compound & symmetry & case & method & remark & mean outward shift of the defect site's first shell of neighbours [Å] & largest shift of a host atom [Å] \\
\hline
tetragonal ruthenium gallium phosphide Ru₂GaP & P4/mmm & neutral vacant Ga site, 32-atom cell & r²SCAN & - & -0.027 & 0.140 \\
Hf₃AlC₂ MAX phase & - & neutral vacant Hf site (6-fold site), 36-atom cell & r²SCAN & - & 0.147 & 0.149 \\
monoclinic Co₂Pd₅Ni₅ intermetallic & C2/m & neutral vacant Ni site (next to 4 Co, 2 Ni and 6 Pd), 36-atom cell & GGA-PBEsol & - & -0.020 & 0.141 \\
trigonal Ti₂W₄CN₅ & P3m1 & neutral vacant N site (site 1 of 5), 48-atom cell & r²SCAN & - & -0.043 & 0.054 \\
monoclinic cadmium zinc sulfide CdZnS₂ & Cm & neutral vacant S site (site 2 of 4), 32-atom cell & r²SCAN & - & -0.287 & 0.588 \\
rhombohedral zinc chromium gallium selenide Zn₂Cr₃GaSe₈ & R3̄m & neutral Ga-on-Cr antisite defect, 28-atom cell & r²SCAN & not the ground state & 0.034 & 0.036 \\
rhombohedral Co₈Ge₅Si₃ & R3 & neutral Co-on-Ge antisite defect (site 3 of 3), 32-atom cell & r²SCAN & - & -0.021 & 0.156 \\
ZrRh5P & P4/mmm & neutral Rh vacancy (12-fold site), 28-atom cell & r²SCAN & - & 0.005 & 0.035 \\
In3Al2P4Sb & Cm & neutral In-on-Al antisite (next to 3 P and 1 Sb), 30-atom cell & r²SCAN & - & 0.139 & 0.156 \\
cubic TmAl₂ intermetallic & Fd3̄m & neutral vacant Tm site, 24-atom cell & GGA-PBEsol & - & -0.011 & 0.174 \\
monoclinic Sc₄GeO₈ & C2/m & neutral vacant Sc site (4-fold site), 26-atom cell & r²SCAN & doubtful & 0.356 & 1.140 \\
Ga6NP3As2 & Pm & neutral Ga-on-As antisite (site 1 of 2), 24-atom cell & r²SCAN & - & 0.029 & 0.066 \\
rhombohedral MgSn₂ intermetallic & R32 & neutral Sn-on-Mg antisite defect, 24-atom cell & GGA-PBEsol & - & 0.017 & 0.121 \\
rhombohedral BaSrZn₂ intermetallic & R3m & neutral Ba-on-Sr antisite defect, 28-atom cell & r²SCAN & - & 0.015 & 0.051 \\
tetragonal manganese nickel arsenide MnNi₁₄As & P4/mmm & neutral vacant Ni site (site 5 of 5), 32-atom cell & r²SCAN & - & -0.027 & 0.096 \\
Cd7Se5Te2 & I-4m2 & neutral Se vacancy (site 2 of 3), 28-atom cell & r²SCAN & doubtful: the cell's symmetry or starting geometry may have kept it from a lower structure & -0.248 & 0.956 \\